Simulation summary

Compound & Space group & Method & Inelastic lifetime τ of 2 eV electrons in the G0W0 approximation [fs] & G₀W₀ IMFP for 2 eV electrons [nm] & G₀W₀ IMFP for 5 eV electrons [nm] & G0W0 hole lifetime at 2 eV [fs] & G0W0 hole inelastic mean free path at 2 eV [nm] \\
\hline
MoPt2-type Pt$_{2}$V & - & G0W0 from r2SCAN & 4.3 & 1.0 & 1.34 & 6.2 & 1.9 \\
Y2Ir2Sn & C2/c & G0W0 from r2SCAN & 5.5 & 2.0 & 0.4 & 5.8 & 1.3 \\
GaPd$_{3}$Sc$_{2}$ & P$\bar{3}$m1, #164 & G0W0 from r2SCAN & 5.3 & 1.15 & 0.6 & 5.6 & 2.8 \\
SrRhP & P213 & G0W0 from r2SCAN & 8.4 & 2.1 & 0.7 & 6.3 & 0.6 \\